InPd₄Sr₂As₃ in C222 | optB88-vdW | density of states N(E) averaged over approximately E_F ± 0.4 eV 0.535 states/eV per atom
TiCu2F8 in P-3m1 | DFT (LDA) | density of states N(E) averaged over approximately E_F ± 0.4 eV 0.959 states/eV per atom | spin polarization near E_F -13.04 % | maximum local spin moment 0.134 μ_B